DFT results

r2SCAN+rVV10 predicts that ZrTi2Ag (P4/mmm) has a D(E) averaged from about 0.2 eV below to about 0.2 eV above E<sub>F</sub> of 0.904 states/eV per atom, a ⟨v<sub>F</sub>⟩ of 2.319 10⁵ m/s, an isotropically averaged Drude plasma energy of 3.085 eV, a bare in-plane plasma frequency ω<sub>p</sub>,ab of 3.208 eV, an intraband plasma energy for polarisation parallel to the c axis of 2.825 eV and a direction-averaged ρλ of 15.96 10⁻¹⁶ Ω m².

WC predicts that NbIrP (P-62m) has a D(E) averaged from about 0.2 eV below to about 0.2 eV above E<sub>F</sub> of 0.688 states/eV per atom.

r2SCAN+SOC gives TiNbAu (P4/nmm) a D(E) averaged from about 0.2 eV below to about 0.2 eV above E<sub>F</sub> of 0.867 states/eV per atom.

optB88-vdW predicts that ordered TaSi<sub>1.5</sub>Ge<sub>0.5</sub>C<sub>2</sub> (I-4m2) (-1.5% isotropic strain within the (110) plane) has a D(E) averaged from about 0.2 eV below to about 0.2 eV above E<sub>F</sub> of 0.547 states/eV per atom.

r²SCAN gives NiSnSb (Pmn2<sub>1</sub>) a D(E) averaged from about 0.2 eV below to about 0.2 eV above E<sub>F</sub> of 0.288 states/eV per atom, an isotropically averaged Drude plasma energy of 4.927 eV and a direction-averaged ρλ of 17.33 10⁻¹⁶ Ω m².

PBEsol predicts that CaMn<sub>2</sub>Sn<sub>2</sub> (I4/mmm) (same cell size and shape as BaMn<sub>2</sub>Sn<sub>2</sub>) has a D(E) averaged from about 0.2 eV below to about 0.2 eV above E<sub>F</sub> of 0.449 states/eV per atom and a largest on-site spin moment of 3.655 μ_B.

optB86b-vdW gives ZnGePAs (R3m) (P = 2 GPa) a D(E) averaged from about 0.2 eV below to about 0.2 eV above E<sub>F</sub> of 0.074 states/eV per atom.

r²SCAN gives YCu4Ag (F-43m) a D(E) averaged from about 0.2 eV below to about 0.2 eV above E<sub>F</sub> of 0.580 states/eV per atom, an isotropically averaged Drude plasma energy of 3.493 eV and a direction-averaged ρλ of 15.20 10⁻¹⁶ Ω m².